{"compound": "NiCrN2", "space_group": "I-42d", "method": "r2SCAN", "average interband ε₂ between 800 and 2500 nm": 24}
{"compound": "BaMg2Si2", "space_group": "P4/nmm", "method": "r2SCAN", "Ba 5d PDOS at EF (states/eV/Ba atom)": 0.14, "Si 3p PDOS at EF (states/eV/Si atom)": 0.29}